crystal & space group & method & remark & result \\
\hline
SnB$_{2}$MoO$_{6}$ & R-3, no. 148 & MACE-MPA-0 (machine-learned potential) & - & Hill-averaged shear modulus G$_{H}$ 28.62 GPa; E$_{Hill}$ 76.99 GPa; elastic modulus C$_{11}$ 172.5 GPa; elastic modulus C$_{12}$ 77.08 GPa; elastic modulus C$_{13}$ 62.68 GPa; elastic modulus C$_{33}$ 76.64 GPa \\
ordered PbSe$_{0.5}$S$_{1.5}$ & Pmc2$_{1}$, no. 26 & PET-MAD-S 1.6 (machine-learned potential) & - & Hill-averaged shear modulus G$_{H}$ 24.29 GPa; E$_{Hill}$ 62.79 GPa; Γ-point frequency of the computational cell's topmost phonon branch 457.2 1/cm; energy difference ΔE with respect to the Fmm2 ordered configuration -3.196 meV atom⁻¹; Voigt-Reuss-Hill Poisson ratio ν$_{VRH}$ 0.292; longitudinal wave velocity of the polycrystalline aggregate 3.548 km/s \\
Ca$_{3}$Fe$_{2}$O$_{5}$Br$_{2}$ & I4/mmm, no. 139 & MACE-MPA-0 (machine-learned potential) & - & Hill-averaged shear modulus G$_{H}$ 31.02 GPa; E$_{Hill}$ 75.95 GPa; elastic modulus C$_{11}$ 136.9 GPa; elastic modulus C$_{12}$ 75.70 GPa; elastic modulus C$_{13}$ 16.49 GPa; elastic modulus C$_{33}$ 36.86 GPa \\
GeGa2S4 & C2/m & PET-MAD-S 1.6 (machine-learned potential) & - & Hill-averaged shear modulus G$_{H}$ 22.08 GPa; E$_{Hill}$ 48.15 GPa; Voigt-Reuss-Hill Poisson ratio ν$_{VRH}$ 0.090; longitudinal wave velocity of the polycrystalline aggregate 3.599 km/s; polycrystalline transverse sound velocity 2.415 km/s; θ$_{D}$^el 283.2 K \\
RhCoNi2Pt2 & Cm & MACE-MPA-0 (machine-learned potential) & - & Hill-averaged shear modulus G$_{H}$ 76.46 GPa; E$_{Hill}$ 205.4 GPa; Voigt-Reuss-Hill Poisson ratio ν$_{VRH}$ 0.343; longitudinal wave velocity of the polycrystalline aggregate 4.808 km/s; polycrystalline transverse sound velocity 2.348 km/s; θ$_{D}$^el 331.0 K \\
SrPd$_{3}$Ge (strontium palladium germanide) & Imma, no. 74 & PET-OMat-S (machine-learned potential) & - & Hill-averaged shear modulus G$_{H}$ 27.85 GPa; E$_{Hill}$ 74.42 GPa; Voigt-Reuss-Hill Poisson ratio ν$_{VRH}$ 0.336; longitudinal wave velocity of the polycrystalline aggregate 3.892 km/s; polycrystalline transverse sound velocity 1.933 km/s; θ$_{D}$^el 232.8 K \\
ordered AlTe$_{0.5}$Se$_{0.25}$S$_{0.25}$ & R3m, no. 160 & PET-OMAD-S+D3(BJ) (machine-learned potential) & - & Hill-averaged shear modulus G$_{H}$ 19.83 GPa; E$_{Hill}$ 50.22 GPa; elastic modulus C$_{11}$ 83.02 GPa; elastic modulus C$_{12}$ 25.96 GPa; elastic modulus C$_{13}$ 17.74 GPa; elastic modulus C$_{33}$ 47.86 GPa \\
K$_{2}$HfPoO$_{6}$ & Fm-3m, no. 225 & DFT (PBEsol) & - & Hill-averaged shear modulus G$_{H}$ 99.71 GPa; E$_{Hill}$ 244.0 GPa; elastic modulus C$_{11}$ 342.6 GPa; elastic modulus C$_{12}$ 49.18 GPa; elastic modulus C$_{44}$ 76.65 GPa \\
V5Ta3 & P4/mmm & PET-OMAD-S (machine-learned potential) & - & Hill-averaged shear modulus G$_{H}$ 22.55 GPa; E$_{Hill}$ 64.79 GPa; elastic modulus C$_{11}$ 237.3 GPa; elastic modulus C$_{12}$ 143.2 GPa; elastic modulus C$_{13}$ 132.5 GPa; elastic modulus C$_{33}$ 244.0 GPa \\
Y$_{2}$Ru$_{3}$Cu intermetallic & R-3m, no. 166 & PET-MAD-S 1.6 (machine-learned potential) & - & Hill-averaged shear modulus G$_{H}$ 37.00 GPa; E$_{Hill}$ 101.7 GPa; elastic modulus C$_{11}$ 188.5 GPa; elastic modulus C$_{12}$ 142.0 GPa; elastic modulus C$_{13}$ 85.48 GPa; elastic modulus C$_{33}$ 213.6 GPa \\
Pd5ZnBi & P4/mmm & PET-MAD-S 1.6 (machine-learned potential) & - & Hill-averaged shear modulus G$_{H}$ 40.48 GPa; E$_{Hill}$ 109.8 GPa; elastic modulus C$_{11}$ 162.7 GPa; elastic modulus C$_{12}$ 93.53 GPa; elastic modulus C$_{13}$ 116.8 GPa; elastic modulus C$_{33}$ 166.0 GPa \\
PbSnMg$_{2}$Se$_{4}$ (lead tin magnesium selenide) & R3m, no. 160 & PET-OMat-S (machine-learned potential) & - & Hill-averaged shear modulus G$_{H}$ 28.13 GPa; E$_{Hill}$ 71.47 GPa; elastic modulus C$_{11}$ 82.09 GPa; elastic modulus C$_{12}$ 31.01 GPa; elastic modulus C$_{13}$ 38.26 GPa; elastic modulus C$_{33}$ 89.67 GPa \\
ordered CuBa$_{0.5}$Sr$_{0.25}$Ca$_{0.25}$Bi & C2/m, no. 12 & SevenNet-0 (machine-learned potential) & - & Hill-averaged shear modulus G$_{H}$ 14.29 GPa; E$_{Hill}$ 38.10 GPa; Voigt-Reuss-Hill Poisson ratio ν$_{VRH}$ 0.333; longitudinal wave velocity of the polycrystalline aggregate 2.831 km/s; polycrystalline transverse sound velocity 1.416 km/s; θ$_{D}$^el 153.9 K \\
MgCd2WN4 & I-42m & PET-MAD-S 1.6 (machine-learned potential) & - & Hill-averaged shear modulus G$_{H}$ 47.59 GPa; E$_{Hill}$ 126.1 GPa; elastic modulus C$_{11}$ 159.8 GPa; elastic modulus C$_{12}$ 94.85 GPa; elastic modulus C$_{13}$ 100.7 GPa; elastic modulus C$_{33}$ 171.8 GPa \\
ordered Cd$_{0.6}$Hg$_{0.4}$S$_{0.6}$Te$_{0.4}$ & I-4m2, no. 119 & DFT (PBEsol) & - & Hill-averaged shear modulus G$_{H}$ 13.44 GPa; E$_{Hill}$ 37.10 GPa; elastic modulus C$_{11}$ 78.44 GPa; elastic modulus C$_{12}$ 33.38 GPa; elastic modulus C$_{13}$ 45.60 GPa; elastic modulus C$_{33}$ 60.17 GPa \\
SrV2O5 & Pmmn & DFT (r2SCAN) & - & Hill-averaged shear modulus G$_{H}$ 45.76 GPa; E$_{Hill}$ 113.1 GPa; maximum site-projected spin moment 0.766 Bohr magnetons; Voigt-Reuss-Hill Poisson ratio ν$_{VRH}$ 0.235; longitudinal wave velocity of the polycrystalline aggregate 5.604 km/s; polycrystalline transverse sound velocity 3.297 km/s \\
Cs$_{2}$AuCuTe$_{2}$ (cesium gold copper telluride) & C2/m, no. 12 & PET-OMat-S+D3(BJ) (machine-learned potential) & - & Hill-averaged shear modulus G$_{H}$ 4.00 GPa; E$_{Hill}$ 10.73 GPa; Voigt-Reuss-Hill Poisson ratio ν$_{VRH}$ 0.340; longitudinal wave velocity of the polycrystalline aggregate 1.781 km/s; polycrystalline transverse sound velocity 0.877 km/s; θ$_{D}$^el 84.64 K \\
Hf2Mo & C2/m & SevenNet-l3i5 (machine-learned potential) & doubtful: it relaxed to a cell whose proportions differ from the given one's by over 8% & Hill-averaged shear modulus G$_{H}$ 28.48 GPa; E$_{Hill}$ 80.05 GPa; Voigt-Reuss-Hill Poisson ratio ν$_{VRH}$ 0.405; longitudinal wave velocity of the polycrystalline aggregate 3.779 km/s; polycrystalline transverse sound velocity 1.507 km/s; θ$_{D}$^el 187.3 K \\
ScPd$_{6}$In$_{2}$ intermetallic & P-62m, no. 189 & PET-MAD-S 1.6 (machine-learned potential) & - & Hill-averaged shear modulus G$_{H}$ 34.29 GPa; E$_{Hill}$ 93.81 GPa; elastic modulus C$_{11}$ 183.6 GPa; elastic modulus C$_{12}$ 112.0 GPa; elastic modulus C$_{13}$ 88.55 GPa; elastic modulus C$_{33}$ 140.0 GPa \\
Na$_{2}$HgSiS$_{3}$Se & Cm, no. 8 & DFT (PBEsol) & - & Hill-averaged shear modulus G$_{H}$ 12.42 GPa; E$_{Hill}$ 33.08 GPa; Voigt-Reuss-Hill Poisson ratio ν$_{VRH}$ 0.331; longitudinal wave velocity of the polycrystalline aggregate 3.484 km/s; polycrystalline transverse sound velocity 1.750 km/s \\
BaCaHgAs$_{2}$ (barium calcium mercury arsenide) & Cmc2$_{1}$, no. 36 & PET-MAD-S 1.6 (machine-learned potential) & - & Hill-averaged shear modulus G$_{H}$ 26.68 GPa; E$_{Hill}$ 66.05 GPa; Voigt-Reuss-Hill Poisson ratio ν$_{VRH}$ 0.238; longitudinal wave velocity of the polycrystalline aggregate 3.542 km/s; polycrystalline transverse sound velocity 2.078 km/s; θ$_{D}$^el 224.9 K \\
Ti$_{6}$NbWFe$_{4}$ intermetallic & I4/mmm, no. 139 & PET-OMat-S (machine-learned potential) & - & Hill-averaged shear modulus G$_{H}$ 64.17 GPa; E$_{Hill}$ 171.2 GPa; elastic modulus C$_{11}$ 256.5 GPa; elastic modulus C$_{12}$ 157.5 GPa; elastic modulus C$_{13}$ 121.4 GPa; elastic modulus C$_{33}$ 242.1 GPa \\
Nb$_{2}$MoAl intermetallic & P4$_{2}$/mmc, no. 131 & PET-MAD-S 1.6 (machine-learned potential) & - & Hill-averaged shear modulus G$_{H}$ 66.01 GPa; E$_{Hill}$ 174.4 GPa; Γ-point frequency of the computational cell's topmost phonon branch 332.9 1/cm; energy difference ΔE with respect to the Fm-3m ordered configuration 4.849 meV atom⁻¹; Voigt-Reuss-Hill Poisson ratio ν$_{VRH}$ 0.321; longitudinal wave velocity of the polycrystalline aggregate 5.724 km/s \\
Cs$_{4}$Cu$_{2}$PBi & Amm2, no. 38 & MACE-MPA-0 (machine-learned potential) & - & Hill-averaged shear modulus G$_{H}$ 5.77 GPa; E$_{Hill}$ 15.34 GPa; Voigt-Reuss-Hill Poisson ratio ν$_{VRH}$ 0.329; longitudinal wave velocity of the polycrystalline aggregate 2.161 km/s; polycrystalline transverse sound velocity 1.092 km/s; θ$_{D}$^el 107.9 K \\
ordered Cd$_{0.6}$Zn$_{0.4}$S$_{0.2}$Te$_{0.8}$ & Cm, no. 8 & DFT (PBEsol) & - & Hill-averaged shear modulus G$_{H}$ 18.19 GPa; E$_{Hill}$ 48.41 GPa; Voigt-Reuss-Hill Poisson ratio ν$_{VRH}$ 0.331; longitudinal wave velocity of the polycrystalline aggregate 3.552 km/s; polycrystalline transverse sound velocity 1.787 km/s \\
AgCu$_{3}$In intermetallic & P-1, no. 2 & PET-OMat-S (machine-learned potential) & - & Hill-averaged shear modulus G$_{H}$ 25.80 GPa; E$_{Hill}$ 70.83 GPa; Voigt-Reuss-Hill Poisson ratio ν$_{VRH}$ 0.373; longitudinal wave velocity of the polycrystalline aggregate 3.768 km/s; polycrystalline transverse sound velocity 1.697 km/s; θ$_{D}$^el 229.4 K \\
NbVS$_{5}$ (niobium vanadium sulfide) & P4/nmm, no. 129 & PET-MAD-S 1.6 (machine-learned potential) & - & Hill-averaged shear modulus G$_{H}$ 15.32 GPa; E$_{Hill}$ 38.96 GPa; elastic modulus C$_{11}$ 88.38 GPa; elastic modulus C$_{12}$ 21.59 GPa; elastic modulus C$_{13}$ 14.71 GPa; elastic modulus C$_{33}$ 25.20 GPa \\
Ce$_{2}$CuRuSi$_{2}$ (cerium copper ruthenium silicide) & P-4m2, no. 115 & MACE-MPA-0 (machine-learned potential) & - & Hill-averaged shear modulus G$_{H}$ 22.18 GPa; E$_{Hill}$ 59.88 GPa; elastic modulus C$_{11}$ 109.3 GPa; elastic modulus C$_{12}$ 39.65 GPa; elastic modulus C$_{13}$ 47.21 GPa; elastic modulus C$_{33}$ 110.4 GPa \\
Co$_{2}$NiPd$_{2}$Al$_{5}$ intermetallic & P-1, no. 2 & MACE-MPA-0 (machine-learned potential) & - & Hill-averaged shear modulus G$_{H}$ 61.50 GPa; E$_{Hill}$ 164.3 GPa; Voigt-Reuss-Hill Poisson ratio ν$_{VRH}$ 0.336; longitudinal wave velocity of the polycrystalline aggregate 6.058 km/s; polycrystalline transverse sound velocity 3.011 km/s; θ$_{D}$^el 429.6 K \\
SrRu2Ga5 & Immm & PET-OMat-S (machine-learned potential) & - & Hill-averaged shear modulus G$_{H}$ 23.79 GPa; E$_{Hill}$ 63.12 GPa; Voigt-Reuss-Hill Poisson ratio ν$_{VRH}$ 0.327; longitudinal wave velocity of the polycrystalline aggregate 3.667 km/s; polycrystalline transverse sound velocity 1.859 km/s; θ$_{D}$^el 231.5 K \\
ordered Ga$_{2}$Te$_{0.5}$Se$_{2.5}$ & C2, no. 5 & DFT (PBEsol) & - & Hill-averaged shear modulus G$_{H}$ 14.36 GPa; E$_{Hill}$ 40.24 GPa; Voigt-Reuss-Hill Poisson ratio ν$_{VRH}$ 0.402; longitudinal wave velocity of the polycrystalline aggregate 3.821 km/s; polycrystalline transverse sound velocity 1.550 km/s; θ$_{D}$^el 185.7 K \\
Ba$_{4}$Sr$_{6}$CoPd intermetallic & Pmmm, no. 47 & MACE-MPA-0 (machine-learned potential) & - & Hill-averaged shear modulus G$_{H}$ 7.36 GPa; E$_{Hill}$ 18.83 GPa; Voigt-Reuss-Hill Poisson ratio ν$_{VRH}$ 0.280; longitudinal wave velocity of the polycrystalline aggregate 2.623 km/s; polycrystalline transverse sound velocity 1.451 km/s; θ$_{D}$^el 131.4 K \\